orthorhombic ordered Ba0.5Ca0.5Ga2O4 (space group Imm2), at 15 GPa; DFT (r2SCAN); static dielectric constant κ 9.1
MgTe (space group F-43m), -1% uniaxial strain along [001]; PBEsol+D3(BJ)-ATM; static dielectric constant κ 7.7 [experiment: unstrained MgTe (β, wurtzite, P63mc): static permittivity 6.1]